First-principles data

Within PBEsol, the (11-20) surface of Ga2Al2BAs5 (R3m) (3.9 Å film) is found to have a surface energy γ of 0.52 J m-2.

A (100) slab of Rb₂PdSe₂ (Immm, #71) (film 5.7 angstroms in thickness) was studied in LDA (remark: doubtful: it includes the strain energy of another functional's geometry), where its surface energy γ equals 0.81 J m-2.

A (110) slab of BaScCuTe₃ (P2₁/m, #11) (film 7.6 angstroms in thickness) was studied in HISS+SOC (remark: doubtful: it includes the strain energy of another functional's geometry), where its surface energy γ equals 0.41 J m-2.

A (101̄1) slab of WPd₄ (R3̄m, #166) (film 4.8 angstroms in thickness) was studied in EAM (force field), where its surface energy γ equals 1.80 J m-2.